First-principles data

Within r2SCAN+rVV10, the reaction [C6H6N]* + SiH2I2 → I* + [C6H6N]SiH2I at a full inhibitor layer of aniline (bound by aniline → C6H6N* + ½ H2; 5.4 per nm²), less one molecule per cell, on clean copper (111) surface (1.48 nm² supercell) (remark: not checked against measurements) is found to have a reaction energy (from the separated reactants to the adsorbed products) of -2.12 eV and a reaction energy (from the separated reactants to the separated products) of -1.52 eV.
Within ωB97M-V//ωB97X-D3(BJ), the gas-phase dissociative ionization e⁻ + BeCl → Be⁺ + Cl + 2 e⁻ (remark: not checked against measurements) is found to have a thermochemical threshold energy at 0 K of 12.89 eV.
Within r2SCAN+rVV10, MeOH adsorbed on TiN(111), with a full layer of O in the places of the next N, and H on one O in three (coverage 1.08 × 10¹⁴ cm⁻², molecular state) (remark: an idealized termination) is found to have a net Bader charge on the adsorbate of 0.02 e and a work function change on adsorption of 0.01 eV.
A Ga atom (bonded to 5 O at 1.83 to 2.03 Å) in a-InGaZnO4 model prepared by cooling at 270 K/ps (pristine, quenched model 1) was studied in LAK on r2SCAN geometries (remark: such values missed their lab check; a learned potential made the glass), where its quadrupole coupling C_Q of ⁷¹Ga equals -9.5 MHz.
N2 on fully dehydroxylated α-quartz SiO2(0001), closed by siloxane bridges (coverage 0.70 × 10¹⁴ cm⁻², molecular state) was studied in r2SCAN+rVV10, where its net Bader charge on the adsorbate equals 0.00 e and its vacuum level shift on adsorption equals 0.01 eV.
Within r2SCAN with HSE06 band edges, a W_{C} center in carbon [Fd-3m] (remark: not converged with the cell's size; spin-orbit coupling matters here, and is left out; less sure for a partly filled d or f shell; the host's gap may be too narrow) is found to have a transition level above valence band (0/-1) of 4.32 eV and a transition level below conduction band (0/-1) of 0.97 eV.
Within scalar-relativistic LDA, an isolated pair of neutral Br and Tl atoms (lowest electronic state found, relative to the separate atoms) (remark: not checked against measurements; lacks spin-orbit coupling, which matters here) is found to have an interaction energy (1.8 Å apart) of 4.112 eV, an interaction energy (2 Å apart) of -1.202 eV and an interaction energy (2.2 Å apart) of -3.568 eV.
A Zn atom (neighbours O at 1.95, 1.99 and 2.05 Å; H at 1.64 Å; nearest metal In at 2.87 Å; 1.64 Å from the defect) at interstitial H (charge -1; as H on metal; nearest metals Zn at 1.6 Å, In at 2.1 Å, In at 2.3 Å, Zn at 2.6 Å and Zn at 3.1 Å) in amorphous In-Zn oxide (In:Zn = 1:1) was studied in r²SCAN (remark: such values missed their lab check; a learned potential made the glass; usually not the lowest form at this charge; includes a lasting rearrangement of the glass), where its quadrupole coupling C_Q of ⁶⁷Zn equals 17.6 MHz and its field-gradient asymmetry η equals 0.78.
the reaction acac* → CH3CCHC(CH3)O* + O* on Si-terminated CoSi2(111) (acac: acetylacetonate) was studied in rev-vdW-DF2 (remark: not checked against measurements), where its reaction energy (each species adsorbed separately) equals -0.12 eV.
Within rev-vdW-DF2//r2SCAN+rVV10, the reaction C5H13O2Si* + H2 → C5H14O2Si + H* at a full inhibitor layer of trimethoxy(propyl)silane (bound by Si(nPr)(OMe)3 → SiC5H13O2* + CH2O* + ½ H2; 2.0 per nm²) on bare W(110) (1.48 nm² cell) (remark: r2SCAN+rVV10 missed its lab check on layers' densities and losses; a higher saddle may lie on the way; the reference surface relaxed to a lower form) is found to have a transition-state energy (relative to the separated reactants) of -0.06 eV and a largest barrier from a minimum on the path itself of 0.93 eV.
[InF4(H2O)2]⁻ + F⁻ = [InF5(H2O)]²⁻ + H2O (aqueous) was studied in ωB97M-V/C-PCM//B3LYP-D4 with no outer waters (remark: the same calculation in ωB97M-V/SMD missed its lab check), where its log10 of the binding constant at 25 °C equals 10.7.
SiF-covered Si-terminated tetragonal WSi2(112) (surface cell area 1.24 nm²) was studied in rev-vdW-DF2 (remark: not checked against measurements), where its mean formation energy per adsorbate (0.8 per nm², against HF(g), SiH4(g) and H2(g)) equals -1.28 eV, its mean formation energy per adsorbate (9.6 per nm², against HF(g), SiH4(g) and H2(g)) equals -1.38 eV and its mean formation energy per adsorbate (10.5 per nm², against HF(g), SiH4(g) and H2(g)) equals -1.29 eV.
N_{i}–H_{i} in baddeleyite-type hafnium dioxide (charge +2, C1 symmetry, atom: the defect's N, with 1 H, 2 O and 3 Hf as neighbours) was studied in r²SCAN (remark: the structure may be metastable in r2SCAN), where its on-site force constant (stiffest axis, with all other atoms held) equals 53.9 eV/Å², its on-site force constant (middle axis, with all other atoms held) equals 28.7 eV/Å² and its on-site force constant (softest axis, with all other atoms held) equals 24.3 eV/Å².
Within HSE06, La on Ge's site in zinc-blende GeSi [F-43m] (ordered model, charge -1, La relaxed off the site, like an interstitial beside a vacancy) (remark: from a small supercell, whose images affect the defect strongly) is found to have a distance from La to Si (the 2 nearest Si among the neighbors of La and of its starting site) of 2.83 Å, a distance from La to Si (the 3rd nearest Si among the neighbors of La and of its starting site) of 3.01 Å, a distance from La to Ge (the nearest Ge among the neighbors of La and of its starting site) of 3.05 Å and a distance from La to Si (the 4th nearest Si among the neighbors of La and of its starting site) of 3.05 Å.
Within HSE06, a-In-Ga-Zn-O (In:Ga:Zn = 2:1:3) containing an H_i defect (mean over sites, Fermi level at the conduction band minimum, against ½H2) (remark: a learned potential made the glass; not checked against measurements) is found to have a formation energy (charge +1) of -0.81 eV and a formation energy (charge -1, counting only the hydride at -1) of 1.21 eV.
Cl-covered Mo(110) at a coverage of 1.2 Cl atoms/nm², starting from the clean surface (0.84 nm² surface cell) was studied in r2SCAN+rVV10, where its mean Bader charge (added Cl bonded to 3 Mo) equals -0.65 e and its mean Cl-Mo bond length (added Cl bonded to 3 Mo) equals 2.550 Å.
the gas-phase reaction AlH2I → AlH2 + I was studied in ωB97M(2)//PBE0-D3(BJ) (remark: not checked against measurements), where its reaction enthalpy at 298 K equals 354.8 kJ/mol.
gaseous TiCl(NMe2) (name: chloro(dimethylamido)titanium) was studied in ωB97X-D3(BJ), where its zero-point energy equals 2.257 eV.
zirconium monosilicide [Cmcm] was studied in r2SCAN + defect scattering theory (remark: not checked against measurements; may not be converged with the cell's size), where its residual resistivity per at.% of excess Zr (dilute limit, with Si vacancy as the compensating defect) equals 73.2 μΩ cm.
Within rev-vdW-DF2//r2SCAN+rVV10, the reaction [C4H10O3P]H* + MoCl5 → [C4H10O3P]MoCl4* + HCl at a full inhibitor layer of butylphosphonic acid (bound by BuPO3H2 + OH* → PC4H10O3* + H2O; 4.5 per nm²), less one molecule per cell, on hydroxylated m-ZrO2(-111), bridging OH coverage 4.5 nm⁻² (1.33 nm² supercell) (remark: not checked against measurements; a chelated product may be lower; the reference layer relaxed to a lower form; the separated products may be too high) is found to have a reaction energy (from the separated reactants to the separated products) of 0.05 eV.
Within PBEsol ΔSCF on HSE06 geometries, a Si atom (bonded to 3 Si at 2.34 to 2.37 Å; 0.0 Å from the defect's centre; 0.3 Å into the Si from the interface) at a Si dangling bond (backed by three Si, a model of the Pb1 centre) (charge -1; 0.3 Å into the Si from the interface) in a stack of nitrided SiO2/Si(001) (remark: atoms' shifts narrowly missed their lab check; one small model of the interface; the frozen core made Si's shifts 12% too large in test molecules) is found to have a core-level Si 2p binding-energy shift (relative to the mean line inside the Si without the defect) of -1.33 eV, an initial-state part of the Si 2p shift (relative to the mean line inside the Si without the defect) of -1.45 eV and a final-state (screening) part of the Si 2p shift (relative to the mean line inside the Si without the defect) of 0.12 eV.
Within RPBE//rev-vdW-DF2, ring-closed C(CH(CH3)2)CH2CH2CH(CH3)CHCH adsorbed on ruthenium (10-11) (remark: the same calculation in rev-vdW-DF2 missed its lab check) is found to have a formation energy (against CH4(g) and H2(g)) of 9.48 eV.
Within r²SCAN, H_{i}–O_{Se} in 2H-tungsten(IV) selenide [P6_3/mmc] (2H polytype, at the measured lattice, charge +1, atom: Se with 3 W at 2.52 Å and 1 O at 2.86 Å, 2.9 Å from the defect) is found to have a Bader charge of Se (ground state) of -0.53 e and a change in the Bader charge of Se (from the perfect crystal) of 0.02 e.
Within r2SCAN+rVV10 on rescaled rev-vdW-DF2 geometries, Ni in place of one Co atom 0.1 Å below the Co/Si-terminated CoSi(100) surface (remark: the same calculation in rev-vdW-DF2 missed its lab check on pure metals; the slab may have a lower magnetic state; the clean slab may be magnetic) is found to have a substitution energy (Ni taken from ferromagnetic solid Ni, Co returned to ferromagnetic solid Co) of -0.50 eV.